DFT results

* bixbyite In<sub>2</sub>O<sub>3</sub>, Co<sub>In</sub>, S<sub>6</sub> In site, charge state +1, 1 unpaired electron, phonon scattering by free carriers neglected, 1e20 cm⁻³ defects, 300 K, relaxation-time approximation: PBEsol (partly with r2SCAN force constants) + T-matrix and Boltzmann transport (remark: the same calculation in r2SCAN missed its lab check on dopants that give free carriers; the defect's scattering is probably a little low; leaves out scattering by the defect's spin or reorientation; the change in the bonds probably reaches beyond the atoms calculated; sensitive to a small gap between the defect's levels) frequency below which phonons contribute 50% of κ<sub>L</sub> 1.5 THz, phonon MFP Λ at κ<sub>cum</sub>/κ<sub>L</sub> = 50% 130 nm